Calculated properties

Q: What does HISS give for O vacancy with added H near the amorphous Al2O3/amorphous InGaZn4O7 interface (1.0 Å into the amorphous InGaZn4O7 from interface 1) (remark: one site in one model; shallow levels aren't counted; the passivant doesn't stay bonded at the defect; includes a wider rearrangement of the stack; its depth differs with its charge)?
A: The stable charge with the Fermi level at the VBM of amorphous InGaZn4O7 is 3 e and the stable charge with the Fermi level at the CBM of amorphous InGaZn4O7 is 1 e.